* NiSr₂PoO₆ [C2/m, no. 12], neutral vacancy on the O sublattice (5-fold site), 30-atom host supercell: DFT (r2SCAN) (remark: doubtful: a label or description may not fit the structure that was computed) mean outward relaxation of the nearest neighbours around the defect -0.174 Å
* Al₉Co₂Sr [P6/mmm, no. 191], Au atom occupying a Co lattice site, substitution level 1/4: DFT (r2SCAN) cell length a 7.930 Å, cell parameter along the c axis 3.965 Å, mean distance between the dopant and its 9 nearest neighbours 2.597 Å, per-atom volume change ΔV/V_0 3.773 %
* SnGaPdSc₃ [I4/mmm, no. 139]: DFT-PBEsol formation enthalpy -0.7 eV atom⁻¹
* (100) PbKF₂Br surface [Cmcm, no. 63], 11.9 Å thick film: DFT-PBEsol surface energy γ 0.3 J/m²
* Bi₄Pd₅Mg₄ [R3m, no. 160]: DFT-PBEsol mean density of states in a window of roughly ±0.4 eV centred on E_F 0.352 states/eV per atom
* (100) ZnIr₃ surface [Imm2, no. 44], 5.4 Å thick film: DFT (LDA) mean density of states in a window of roughly ±0.2 eV centred on E_F 1.165 states/eV per atom
* (110) Al₅PtCo₄ surface [P4/mmm, no. 123], 5.9 Å thick film: DFT-PBEsol mean density of states in a window of roughly ±0.2 eV centred on E_F 0.751 states/eV per atom, electron spin polarization in an energy window around E_F -9.02 %, maximum spin magnetic moment on a single atom 0.559 μ_B
* (100) Pb₂MgSSe₂ surface [Imm2, no. 44], 6.1 Å thick film: DFT (r2SCAN) (remark: doubtful: the gap is so narrow that the bands may be crossed or inverted) calculated energy band gap 0.0 eV
* NiCoSi₄ [Pmmn, no. 59], Pd atom occupying a Co lattice site, substitution level 1/4: DFT (r2SCAN) mean density of states in a window of roughly ±0.4 eV centred on E_F 0.155 states/eV per atom
* Cd₂GeAs₄ [Pnma, no. 62], B atom occupying a Ge lattice site, substitution level 1/4: hybrid DFT (HSE06) (remark: doubtful) calculated maximum gap around the Fermi energy 0.506 eV, calculated energy gap between occupied and unoccupied states 0.000 eV
* face-centered cubic Ru: DFT (r2SCAN) mean density of states in a window of roughly ±0.2 eV centred on E_F 1.035 states/eV per atom, average v_F 7.098 10⁵ m/s
* ZrSc₂O [Cmmm, no. 65], neutral vacancy on the Sc sublattice, 36-atom host supercell: DFT (r2SCAN) mean outward relaxation of the nearest neighbours around the defect 0.125 Å, maximum host-atom displacement 0.268 Å
* Zn₅Mg₂O₇ [Imm2, no. 44], Hg atom occupying a Zn lattice site (site 1 of 3), substitution level 1/10: hybrid DFT (HSE06) (remark: doubtful: it includes the strain energy of another functional's geometry) substitution energy E_sub 3.1 eV
* (100) Ir₂LaGeSi surface [I4mm, no. 107], 12.4 Å thick film: vdW-DF3-opt2 E_vac − E_F 4.3 eV
* stannite Cu2ZnGeSe4 [I-42m], Mn substituting for Zn, 1 in 4: DFT-PBEsol (remark: doubtful: the moment doesn't fit the electron count, so bands are partly filled on this k-mesh) total spin moment per cell 4.899 μ_B, maximum spin magnetic moment on a single atom 4.074 μ_B
* Hf3Si2 [P4/mbm], Nb substituting for Si, 1 in 12: r²SCAN+SOC mean density of states in a window of roughly ±0.4 eV centred on E_F 0.598 states/eV per atom